Relaxed structures from a DFT study of the gas-phase reaction Hf(N(CH3)2)3Cp + SiH(NH2)3 → HfH(N(CH3)2)3 + Si(NH2)3(cyclo[CHCHCHCHCH]); second reactant: a molecular model of a hydride on nitride, surface modeled: silicon nitride

They can include metastable forms and fragments. Learned potentials proposed many of the starting structures.

The products' complex (11 C, 30 H, 1 Hf, 6 N and 1 Si atoms, singlet), relaxed in ωB97X-D3(BJ):
49
pbc="F F F"
Hf 0.456 -1.089 0.153
C 0.534 1.764 1.688
H 0.038 2.667 2.091
H 1.095 1.294 2.514
H 1.266 2.109 0.948
N -0.435 0.83 1.109
C -1.434 0.557 2.147
H -1.992 1.47 2.429
H -0.951 0.168 3.058
H -2.163 -0.199 1.832
C 3.465 0.016 0.677
H 3.071 0.978 0.316
H 4.304 -0.263 0.011
H 3.894 0.194 1.685
N 2.439 -0.999 0.698
C 2.99 -2.288 1.095
H 3.39 -2.269 2.129
H 3.812 -2.602 0.424
H 2.219 -3.076 1.053
C -1.542 -3.236 1.164
H -1.801 -3.148 0.097
H -2.428 -2.93 1.761
H -1.374 -4.313 1.366
N -0.372 -2.443 1.473
C 0.049 -2.602 2.848
H -0.754 -2.326 3.562
H 0.919 -1.96 3.065
H 0.34 -3.647 3.077
C -1.255 0.612 -3.546
H -1.602 -0.424 -3.569
C -1.697 1.649 -2.585
H -2.788 1.733 -2.451
C -0.99 2.87 -3.047
H -1.091 3.859 -2.595
C -0.135 2.545 -4.056
H 0.566 3.221 -4.55
C -0.304 1.132 -4.372
H 0.245 0.587 -5.144
N -1.82 2.693 -0.11
H -2.32 3.342 -0.694
H -1.799 2.975 0.854
Si -1.076 1.268 -0.712
H 0.472 -2.046 -1.488
N -1.707 -0.419 -0.661
H -2.419 -0.623 0.025
H -2 -0.8 -1.549
N 0.621 0.881 -1.176
H 0.727 0.766 -2.179
H 1.338 1.521 -0.866
